With r2SCAN+D3(BJ), we obtain for NbBTe (No. 166) a density of 7.621 g/cm³, a mean distance to the nearest neighbour of 2.381 Å, a lattice constant a of 3.311 Å, a lattice constant c of 31.85 Å and a mean distance from the Te site to its 3 nearest neighbours of 2.800 Å.

With HSE06, we obtain for BiBa2Na2Sb (No. 115) a density of 4.272 g/cm³, a mean distance to the nearest neighbour of 3.446 Å, a lattice constant a of 5.636 Å, a lattice constant c of 15.94 Å and a mean distance from the Na site to its 4 nearest neighbours of 3.451 Å.

With r2SCAN, we obtain for InSr3O (No. 221) (+1% (001) biaxial strain) a density of 4.628 g/cm³, a mean distance to the nearest neighbour of 2.808 Å, a shortest distance from Sr to its first shell of neighbours of 2.559 Å, a longest distance from Sr to its first shell of neighbours of 2.627 Å and a strain normal to the (001) plane of -1.584 %.

With r2SCAN, we obtain for CuZn4 (No. 139) a density of 8.041 g/cm³, a mean distance to the nearest neighbour of 2.628 Å, a lattice constant a of 2.695 Å, a lattice constant c of 18.49 Å and a mean distance from the Zn site to its 12 nearest neighbours of 2.681 Å.

With r2SCAN, we obtain for NaKRbF3 (No. 44) a density of 2.999 g/cm³, a mean distance to the nearest neighbour of 2.383 Å, a mean distance from Na to its 5 nearest neighbours of 2.314 Å and a mean distance from K to its 5 nearest neighbours of 2.502 Å.

With r2SCAN, we obtain for LaTiPd2 (P4/mmm) a density of 8.487 g/cm³, a mean distance to the nearest neighbour of 2.822 Å, a lattice constant a of 3.227 Å, a lattice constant c of 7.508 Å and a mean distance from the Ti site to its 8 nearest neighbours of 2.687 Å.

With r2SCAN, we obtain for FeMnV2 (No. 225) (remark: doubtful) a density of 6.673 g/cm³, a mean distance to the nearest neighbour of 2.581 Å, a lattice constant a of 5.960 Å and a mean distance from the Mn site to its 8 nearest neighbours of 2.581 Å.

With r2SCAN, we obtain for Zn2HgBeMg2S6 (No. 5) a density of 3.927 g/cm³, a mean distance to the nearest neighbour of 2.290 Å, a lattice constant a of 5.496 Å, a lattice constant b of 16.26 Å, a lattice constant c of 5.502 Å and a β of the conventional cell of 90.19 °.

In experiments on SnS (Fm-3m), a = 5.8 Å (NaCl type, 298 K). In experiments on SnS (herzenbergite, Pnma), the density is 5.22 g/cm³. Calculations on rock-salt SnS with PBEsol yield a density of 5.284 g/cm³, a mean distance to the nearest neighbour of 2.872 Å, a lattice constant a of 5.744 Å and a mean distance from the Sn site to its 6 nearest neighbours of 2.872 Å.

Calculations on ScAl2B6 (P6/mmm) with r2SCAN yield a density of 3.380 g/cm³, a mean distance to the nearest neighbour of 1.964 Å, a lattice constant a of 5.265 Å, a lattice constant c of 3.352 Å and a mean distance from the Sc site to its 12 nearest neighbours of 2.435 Å.

With PBEsol, we obtain for W4TaHfC4 (No. 10) a density of 15.90 g/cm³, a mean distance to the nearest neighbour of 2.137 Å, a lattice constant a of 5.293 Å, a lattice constant b of 3.050 Å, a lattice constant c of 7.607 Å and a β of the conventional cell of 103.6 °.

Calculations on Rh9TiTa2 (No. 164) with r2SCAN yield a density of 12.96 g/cm³, a mean distance to the nearest neighbour of 2.717 Å, a lattice constant a of 5.445 Å, a lattice constant c of 6.667 Å and a mean distance from the Ti site to its 12 nearest neighbours of 2.719 Å.

With r2SCAN, we obtain for InGa3NSb3 (Cm) a density of 6.309 g/cm³, a mean distance to the nearest neighbour of 2.357 Å, a lattice constant a of 5.829 Å, a lattice constant b of 5.708 Å, a lattice constant c of 11.43 Å and a β of the conventional cell of 103.3 °.

Calculations on InAg2Pt (No. 119) with r2SCAN yield a density of 12.52 g/cm³, a mean distance to the nearest neighbour of 2.855 Å, a lattice constant a of 4.323 Å, a lattice constant c of 7.458 Å and a mean distance from the Ag site to its 12 nearest neighbours of 2.922 Å.

Calculations on In3HgBa (No. 119) with PBEsol yield a density of 7.937 g/cm³, a mean distance to the nearest neighbour of 3.035 Å, a lattice constant a of 4.885 Å, a lattice constant c of 11.96 Å and a mean distance from the Hg site to its 4 nearest neighbours of 2.912 Å.

With PBEsol, we obtain for ZnBeSi2Sb2P2 (No. 5) a density of 4.252 g/cm³, a mean distance to the nearest neighbour of 2.311 Å, a lattice constant a of 7.811 Å, a lattice constant b of 11.09 Å, a lattice constant c of 5.513 Å and a β of the conventional cell of 134.5 °.

With r2SCAN, we obtain for ZnPb2HgTe4 (No. 12) a density of 8.143 g/cm³, a mean distance to the nearest neighbour of 2.949 Å, a lattice constant a of 14.68 Å, a lattice constant b of 4.418 Å, a lattice constant c of 7.596 Å and a β of the conventional cell of 99.66 °.

Calculations on Ag2La4O (No. 139) with PBEsol yield a density of 7.074 g/cm³, a mean distance to the nearest neighbour of 2.659 Å, a lattice constant a of 4.946 Å, a lattice constant c of 15.11 Å and a mean distance from the Ag site to its 5 nearest neighbours of 3.105 Å.

Calculations on Ga2Zn2ScSr (No. 164) with PBEsol yield a density of 5.490 g/cm³, a mean distance to the nearest neighbour of 2.715 Å, a lattice constant a of 4.346 Å, a lattice constant c of 7.447 Å and a mean distance from the Sc site to its 12 nearest neighbours of 2.891 Å.

Experimentally, unstrained InN (cubic, F-43m) has a density of 6.97 g/cm³ (X-ray). With r2SCAN, we obtain for InN (No. 216) (+1.6% (001) biaxial strain) a density of 6.765 g/cm³, a mean distance to the nearest neighbour of 2.174 Å, a shortest distance from N to its first shell of neighbours of 2.174 Å, a longest distance from N to its first shell of neighbours of 2.174 Å and a strain normal to the (001) plane of -2.229 %.

Calculations on AuNaC2 (No. 12) with r2SCAN yield a density of 5.607 g/cm³, a mean distance to the nearest neighbour of 1.791 Å and a mean distance from Au to its 2 nearest neighbours of 1.981 Å.

Calculations on AlTi2 (No. 140) with r2SCAN yield a density of 3.984 g/cm³, a mean distance to the nearest neighbour of 2.615 Å, a lattice constant a of 6.367 Å, a lattice constant c of 5.047 Å and a mean distance from the Ti site to its 5 nearest neighbours of 2.724 Å.

Calculations on SnZnPAs (No. 160) with r2SCAN yield a density of 5.024 g/cm³, a mean distance to the nearest neighbour of 2.463 Å, a lattice constant a of 4.061 Å, a lattice constant c of 20.13 Å and a mean distance from the Zn site to its 4 nearest neighbours of 2.440 Å.

In the lab, Ta2O5 (α, orthorhombic (low)) shows a density of 8.3 g/cm³. Calculations on Ta2O5 (No. 65) (initialized in the P2/m phase) with HSE06 yield a density of 7.634 g/cm³, a mean distance to the nearest neighbour of 1.931 Å, a lattice constant a of 3.836 Å, a lattice constant b of 13.02 Å, a lattice constant c of 3.849 Å and a shortest distance from Ta to another atom of 1.897 Å.

Calculations on Zn2Be2CdSe5 (No. 160) with r2SCAN yield a density of 5.046 g/cm³, a mean distance to the nearest neighbour of 2.341 Å, a lattice constant a of 3.916 Å, a lattice constant c of 48.78 Å and a mean distance from the Be site to its 4 nearest neighbours of 2.320 Å.

With r2SCAN, we obtain for BaGeP (P-6m2) a density of 4.915 g/cm³, a mean distance to the nearest neighbour of 2.874 Å, a lattice constant a of 4.434 Å, a lattice constant c of 4.781 Å and a mean distance from the P site to its 3 nearest neighbours of 2.560 Å.

Calculations on Ga3NP2 (No. 44) with PBEsol yield a density of 4.706 g/cm³, a mean distance to the nearest neighbour of 2.097 Å, a lattice constant a of 3.622 Å, a lattice constant b of 10.93 Å, a lattice constant c of 5.084 Å and a mean distance from the Ga site to its first shell of neighbours of 2.017 Å.

Calculations on Bi2InO4Br (No. 123) with r2SCAN yield a density of 8.310 g/cm³, a mean distance to the nearest neighbour of 2.389 Å, a lattice constant a of 3.823 Å, a lattice constant c of 9.251 Å and a mean distance from the Bi site to its 4 nearest neighbours of 2.219 Å.

With r2SCAN, we obtain for Nb4SeS3 (No. 187) a density of 6.987 g/cm³, a mean distance to the nearest neighbour of 2.536 Å, a lattice constant a of 6.686 Å, a lattice constant c of 3.357 Å, a mean distance from S to its 6 nearest neighbours of 2.522 Å and a mean distance from Se to its 6 nearest neighbours of 2.678 Å.

Calculations on Zn2SbBr (No. 115) with PBEsol yield a density of 5.003 g/cm³, a mean distance to the nearest neighbour of 2.588 Å, a lattice constant a of 4.479 Å, a lattice constant c of 5.501 Å and a mean distance from the Sb site to its 4 nearest neighbours of 2.543 Å.

Calculations on HfSn2SiS2Se6 (No. 8) with r2SCAN+D3(BJ) yield a density of 5.547 g/cm³, a mean distance to the nearest neighbour of 2.526 Å, a lattice constant a of 25.51 Å, a lattice constant b of 3.636 Å, a lattice constant c of 6.517 Å and a β of the conventional cell of 103.5 °.

Calculations on In2CdSiO6 (No. 148) with r2SCAN yield a density of 6.815 g/cm³, a mean distance to the nearest neighbour of 1.912 Å, a lattice constant a of 5.440 Å, a lattice constant c of 13.29 Å and a mean distance from the Si site to its 6 nearest neighbours of 1.805 Å.